Computed values

Formula  Case  Theory  Remark  Reacting O-Si distance at the transition state [Å]  Reacting C-N distance at the transition state [Å]  Reacting Si-N distance at the transition state [Å]
non-crystalline Si3N4 with 4.3 surface NH2 and 4.3 surface NH per square nanometer  reaction Mo(CO)6 → MoC6O6(NH2)* (in which the surface's Si-N bond parts, with what it took from the surface in brackets) at a full inhibitor layer of 2,2,6,6-tetramethyl-3,5-heptanedione (enol) (bound by Hthd + NH2* → C11H19O2* + NH3; 1.7 per nm²), less one molecule per cell,, surface cell area 1.16 nm²  r2SCAN+rVV10  one patch of a glass that a learned potential made; the reference layer relaxed to a lower form; the slab has a lower form  2.21  1.49  2.00